First-principles data

Formula & Method & Remark & Compressional wave velocity [km/s] & Transverse sound velocity [km/s] \\
\hline
a-B₀.₅₇Mg₀.₁₉Al₀.₁₈Si₀.₀₆O₁.₄₄ & r²SCAN+rVV10 & a learned potential made the glass & 5.70 & 3.20 \\
amorphous silicon aluminum boron strontium oxynitride (Al/(Si+Al+B+Sr) = 0.15, B/(Si+Al+B+Sr) = 0.14, Sr/(Si+Al+B+Sr) = 0.13, N/(N+O) = 0.58) & r²SCAN+rVV10 & a learned potential made the glass & 7.56 & 4.24 \\
a-Si₀.₅₆B₀.₂₅Al₀.₁Li₀.₀₉O₁.₆₉ & r²SCAN+rVV10 & a learned potential made the glass & 5.24 & 3.13 \\
amorphous silicon barium aluminum boron oxynitride (Ba/(Si+Ba+Al+B) = 0.06, Al/(Si+Ba+Al+B) = 0.05, B/(Si+Ba+Al+B) = 0.05, N/(N+O) = 0.22) & r²SCAN+rVV10 & a learned potential made the glass & 5.90 & 3.53 \\
amorphous silicon boron barium oxynitride (B/(Si+B+Ba) = 0.27, Ba/(Si+B+Ba) = 0.07, N/(N+O) = 0.19) & r²SCAN+rVV10 & a learned potential made the glass & 5.73 & 3.30 \\
amorphous silicon boron aluminum oxynitride (B/(Si+B+Al) = 0.12, Al/(Si+B+Al) = 0.1, N/(N+O) = 0.2) & r²SCAN+rVV10 & a learned potential made the glass & 6.58 & 3.90 \\
a-SiO₂–Na₂O (50 mol% SiO₂, 50 mol% Na₂O) & r²SCAN+rVV10 & a learned potential made the glass; the cells have voids & 4.60 & 2.61 \\
a-Al₀.₃₆B₀.₂₅Si₀.₂₂Ge₀.₁₇O₁.₇ & r²SCAN+rVV10 & a learned potential made the glass & 5.28 & 2.97 \\
amorphous silicon barium aluminum boron oxynitride (Ba/(Si+Ba+Al+B) = 0.06, Al/(Si+Ba+Al+B) = 0.05, B/(Si+Ba+Al+B) = 0.05, N/(N+O) = 0.41) & r²SCAN+rVV10 & a learned potential made the glass & 7.20 & 4.21 \\
amorphous silicon boron oxynitride (B/(Si+B) = 0.24, N/(N+O) = 0.62) & r²SCAN+rVV10 & a learned potential made the glass & 8.30 & 4.86 \\
amorphous Si53Zn38B9 oxide & r²SCAN+rVV10 & a learned potential made the glass & 5.06 & 2.90 \\
a-Si₀.₅₂B₀.₄₈O₁.₇₆ & r²SCAN+rVV10 & a learned potential made the glass; the cells have voids & 4.65 & 2.72 \\
amorphous silicon boron oxynitride (B/(Si+B) = 0.34, N/(N+O) = 0.13) & r²SCAN+rVV10 & a learned potential made the glass; the cells have voids & 6.01 & 3.48 \\
amorphous silicon boron oxynitride (B/(Si+B) = 0.47, N/(N+O) = 0.25) & r²SCAN+rVV10 & a learned potential made the glass; the cells have voids & 6.43 & 3.70 \\
amorphous Si39Al36B25 oxide & r²SCAN+rVV10 & a learned potential made the glass; the cells have voids & 5.77 & 3.35 \\
amorphous Si63Ti25B12 oxide & r²SCAN+rVV10 & a learned potential made the glass & 4.90 & 2.99 \\
amorphous silicon boron calcium oxynitride (B/(Si+B+Ca) = 0.27, Ca/(Si+B+Ca) = 0.11, N/(N+O) = 0.19) & r²SCAN+rVV10 & a learned potential made the glass & 6.01 & 3.44 \\
a-B₀.₅₂P₀.₂₂Al₀.₁₈Li₀.₀₈O₁.₆₄ & r²SCAN+rVV10 & a learned potential made the glass & 4.77 & 2.79 \\
amorphous silicon magnesium boron oxynitride (Mg/(Si+Mg+B) = 0.26, B/(Si+Mg+B) = 0.06, N/(N+O) = 0.45) & r²SCAN+rVV10 & a learned potential made the glass & 7.64 & 4.36 \\
amorphous silicon boron aluminum calcium oxynitride (B/(Si+B+Al+Ca) = 0.19, Al/(Si+B+Al+Ca) = 0.08, Ca/(Si+B+Al+Ca) = 0.06, N/(N+O) = 0.55) & r²SCAN+rVV10 & a learned potential made the glass & 8.25 & 4.71 \\
a-Si₀.₄₈Al₀.₃₂B₀.₂O₁.₇₄ & r²SCAN+rVV10 & a learned potential made the glass & 6.00 & 3.53 \\
a-Al₀.₆₂B₀.₃₂Mg₀.₀₆O₁.₄₇ & r²SCAN+rVV10 & a learned potential made the glass & 7.19 & 3.98 \\
amorphous Si68B22Mg10 oxynitride with 67% N & r²SCAN+rVV10 & a learned potential made the glass & 8.65 & 5.03 \\
amorphous aluminum boron oxynitride (B/(Al+B) = 0.47, N/(N+O) = 0.15) & r²SCAN+rVV10 & a learned potential made the glass & 7.43 & 4.03 \\